We ran HSE06 on Pb2ScBiO6 (R-3) and found that its calculated band gap is 2.83 eV.

We ran r2SCAN on the (110) surface of Co2PtNi2 (I4/mmm) (3.6 Å film) and found that its mean distance to the nearest neighbour is 2.371 Å, its distance between the film's outermost nuclei is 1.959 Å and its shortest distance between two atoms is 2.331 Å.

When Se-site Te (Te_Se) in SiSe2 (C2/m) (1 out of 24) is calculated with HSE06+D3, the calculated widest gap near the Fermi level is 2.814 eV and the calculated gap between filled and empty levels is 2.814 eV. As measured, undoped SiSe2 (phase not stated) has a band gap of 2.4 eV.

We ran HSE06 on a (001) slab of Ti3Ga2N (P4132) (5.1 Å thick) (remark: doubtful: it includes the strain energy of another functional's geometry) and found that its surface energy is 2.18 J/m2.

We ran MACE-MPA-0 (machine-learned potential) on La3RuSn (P21/m) and found that its bulk modulus is 38 GPa.

We ran HISS+SOC on a thin film exposing the (110) face of RuPtP (thickness of about 8 Å, with substitution of the outermost Pt by Au) and found that its calculated band gap is 0.00 eV.

We ran r2SCAN on InAlGaP3 (Cm) and found that its volume is 22.3 Å³/atom.

When a (100) slab of B5N4P (I-4) (9.0 Å thick) is calculated with HSE06, the calculated band gap is 2.56 eV.

When Bi-site Sn (Sn_Bi) in Ni5GaBi (P4/mmm) (1 out of 4) is calculated with r²SCAN+SOC (remark: doubtful: it includes the strain energy of another functional's geometry), the substitution energy is -0.73 eV.

We ran vdW-DF on the (110) surface of BaSr3Zn2 (P4mm) (8.3 Å film) (remark: doubtful: it includes the strain energy of another functional's geometry) and found that its surface energy is 0.65 J/m2.

When Co5CuGa4 (P4/mmm) is calculated with r2SCAN (remark: doubtful), the density of states within about 0.2 eV of the Fermi level is 0.597 states/eV per atom, the spin polarisation near the Fermi level is -48.31 % and the largest spin moment on one atom is 1.234 μB.

We ran r2SCAN on Au substituting for In in InTe (Fm-3m) (1 in 16) and found that its lattice constant a is 6.195 Å, its mean distance from the doped site to its 6 nearest neighbours is 3.023 Å and its change in volume per atom is -1.553 %.